## the second transition state in the aqueous cleavage of the Si-N bond of SiF3-NHSiH3 (a cluster model of silicon nitride) by water (helped by F⁻), 3 further explicit waters, etchant at 1 mol/L, associative path; at this point: Si-O forms
B3LYP-D4/C-PCM results
Si-N bond distance (bond to the leaving group): 1.741 Å
abs(ν_imag): 88 cm-1
interatomic distance r(Si-O) for the developing bond: 2.599 Å
angle between the forming bond and the leaving-group bond: 81 degrees